With PET-OMat-S (machine-learned potential), we obtain for a neutral Co vacancy (site 1 of 2) in Ti6Co7Al16 (space group Fm-3m) (29-atom cell, from the pure elements) a formation energy of 1.24 eV.

Calculations on neutral V_H in CaCdPH (space group P63mc, hexagonal) (32-atom supercell, referenced to the pure elements) with PBEsol+D3 (remark: doubtful: it includes the strain energy of another functional's geometry) yield a formation energy of 1.09 eV.

Calculations on neutral Zn_Ag in AgZn4 (space group C2/m, monoclinic) (in the zinc-rich limit, using a cell of 30 atoms) with SG4 (remark: doubtful: it includes the strain energy of another functional's geometry) yield a formation energy of 0.29 eV.

With PET-OMat-S (machine-learned potential), we obtain for neutral In_Cu (site 1 of 4) in Cu8In3Sn (space group P3m1, trigonal) (36-atom supercell, referenced to the pure elements) a formation energy of 0.74 eV.

With PET-OMat-S (machine-learned potential), we obtain for a neutral Al vacancy (8-fold site) in Rh4CuAl3 (space group R-3m) (32-atom cell, from the pure elements) a formation energy of 3.71 eV.

With optB86b-vdW, we obtain for a neutral F interstitial in SnPt3Se8 (space group C2/m) (24-atom cell, from the pure elements) (remark: doubtful: it includes the strain energy of another functional's geometry) a formation energy of -1.33 eV.

Calculations on neutral V_Ta in TaSn2S3Se3 (space group P3m1, trigonal) (36-atom supercell, referenced to the pure elements) with DFT-LDA (remark: doubtful: it includes the strain energy of another functional's geometry) yield a formation energy of 3.21 eV.

With r2SCAN meta-GGA, we obtain for neutral V_Si (site 1 of 7) in GeSi5 (space group C222, orthorhombic) (in the silicon-rich limit, using a cell of 48 atoms) (remark: doubtful) a formation energy of 3.94 eV.